Computed values

- Y-Au-Pd compound Y2AuPd in Fm-3m: DFT-PBEsol elastic stiffness constant C44 34.62 GPa, direction-averaged ωp 5.968 eV, ρ0λ averaged over transport directions 9.086 10⁻¹⁶ Ω m², Poisson's ratio (Voigt–Reuss–Hill average) 0.353, longitudinal wave speed cL in a polycrystal 3.899 km/s, polycrystalline transverse sound velocity 1.858 km/s
- ordered Hf0.5Zr0.25Ti0.25O2 in Cmm2: DFT-r2SCAN computed smallest direct gap 2.996 eV
- Ba-Au-Zn-In compound BaAu4ZnIn in I-4m2: DFT (LDA) N(E) within ~0.2 eV of EF 0.366 states/eV per atom
- LiGaS2 (lithium gallium sulfide) in P-4m2: DFT-PBEsol modulus of rigidity (Hill average) 21.77 GPa, Young's modulus (Voigt–Reuss–Hill average) 57.15 GPa, elastic stiffness constant C11 113.0 GPa, elastic stiffness constant C12 15.09 GPa, elastic stiffness constant C13 34.76 GPa